Computed values

Compound  Symmetry  System  Functional  Remark  Surface formation energy [J/m^2]  observed
(103) tetragonal AgCuZnSnTe4 surface  I-4  -  r²SCAN+rVV10  -  0.51  -
(11-20) rhombohedral Ta8Ru surface  R-3  -  r²SCAN+rVV10  -  3.27  -
(0001) rhombohedral CsTmS2 surface  R-3m  -  r²SCAN+rVV10  -  0.57  -
(101) monoclinic Pr4Ni3C5 surface  C2/m  no spin  r2SCAN  -  1.33  -
(213) tetragonal PbZrO4 surface  I41/a  -  r2SCAN  -  1.12  -
(321) B2 TbBi surface  -  -  r²SCAN+rVV10  -  0.65  -
(11-20) rhombohedral HgGa4As4Se surface  R3m  -  r²SCAN+rVV10  -  0.69  -
(100) tetragonal ScNb2O6 surface  P42/mnm  -  r2SCAN  -  0.85  -
YAl3Ge3  R-3  (10-11) surface  r2SCAN  -  0.84  -
(010) orthorhombic Sn3SiO8 surface  Immm  -  r2SCAN  -  1.30  -
(001) triclinic Ba3SrCa2W2O12 surface  P1  -  r²SCAN+rVV10  may be polar  1.99  -
(021) monoclinic Cu2ZnSnTe2Se2 surface  C2  -  r²SCAN+rVV10  -  0.51  -
(21-30) 2H-ZnSe surface  -  -  r2SCAN  -  0.38  ZnSe (F-43m): surface energy = 0.6 J/m² ((110) face, fracture energy, fracture experiments)
Ru2Si  Pnma  (013) surface  r²SCAN+rVV10  -  2.65  -
(001) tetragonal Ag2CdGeS4 surface  I-42m  -  r2SCAN  -  0.32  -
(001) tetragonal Y3ZrPd12 surface  P4/mmm  -  r2SCAN  -  1.61  -
Mg2NiIn8  P4/mmm  (112) surface, no spin  r2SCAN  -  0.52  -
In4Bi3As  P-43m  (100) surface  r²SCAN+rVV10  -  0.52  -
SrAl2Sb2O7  R32  (0001) surface  r²SCAN+rVV10  may be polar  2.03  -
(151) orthorhombic SmZnSb2 surface  C2221  -  r2SCAN  perhaps lowered by a distortion  0.50  -
(011) orthorhombic Bi4O4Se3 surface  Amm2  -  r²SCAN+rVV10  -  0.64  -
(1-20) triclinic Ag4TeS5 surface  P-1  -  r²SCAN+rVV10  -  0.47  -
Na3GaF6  P21/c  (001) surface  r2SCAN  -  0.57  -
(11-22) trigonal BaZnO2 surface  P3121  -  r2SCAN  -  0.93  -
Y2SiSe  I41/amd  (001) surface  r2SCAN  -  0.75  -
(110) tetragonal WOI2Br surface  P42/mnm  -  r2SCAN  -  0.04  -
(13-3) monoclinic Ga2Se3 surface  -  -  r2SCAN  -  0.46  -
(111) orthorhombic CaFe2O4 surface  Pnma  -  r2SCAN  perhaps lowered by a distortion  1.12  -
(210) orthorhombic MgGaAl surface  Pnma  -  r2SCAN  -  0.71  -
(11-21) hexagonal HfRuGa surface  P-62m  -  PBEsol  -  2.16  -
BaSrZn  P4/nmm  (001) surface  r²SCAN+rVV10  -  0.35  -
(11-20) rhombohedral ZnAlAsTe surface  R3m  -  r²SCAN+rVV10  -  0.64  -